According to r2SCAN, V_{In}[0] in InZrPd2 (#225) (under indium-rich conditions) (remark: ends as Pd on In's site beside a vacancy of Pd) has an E_f of 1.85 eV. At the r2SCAN level, the Zn2LaSrSi2(10-10) surface (#164) (terminated by ZnSi over SrLa) shows a tensile surface stress τ averaged over in-plane directions of 1.2 N/m. At the r²SCAN with HSE06 band edges level, C_{Sb} in PtTbSb (#216) (remark: 4f levels left out) shows a (0/-) acceptor level above the valence band of 0.01 eV and a (0/-) acceptor level below the conduction band of 0.80 eV. At the r2SCAN level, the Al22GdO34(001) surface (#2) (terminated by 2 Al over 8 O, from the bulk band edges) shows an electron affinity of 2.84 eV. According to HSE06, the GaScBa2O5(121) surface (#74) (terminated by O over 2 Ba, from the bulk band edges) has an electron affinity of 0.41 eV. At the r²SCAN+rVV10 level, a (010) slab of InTeCl (indium telluride chloride) (#14) (terminated by Cl over In) shows an occupied surface-state energy relative to the VBM of 0.48 eV and a tensile surface stress τ averaged over in-plane directions of 0.1 N/m. According to r²SCAN with HSE06 band edges, Cl on O's site in Mg2B2O5 (P-1) (site 2i at 0.27 0.72 0.51, in the growth that favours it most) has a defect formation energy of the +1 charge state for EF at the valence band edge of -1.11 eV, a defect formation energy of the 0 charge state for EF at the valence band edge of 3.96 eV and a defect formation energy of the -1 charge state for EF at the valence band edge of 8.27 eV. According to HSE06, P on Ga's site in GaAlP2 (P-4m2) has a (2+/+) double donor level above the valence band of 1.16 eV, a (2+/+) double donor level below the conduction band of 1.13 eV, a (+/0) donor level above the valence band of 1.36 eV, a (+/0) donor level below the conduction band of 0.93 eV, a (0/-) acceptor level above the valence band of 2.23 eV and a (0/-) acceptor level below the conduction band of 0.05 eV.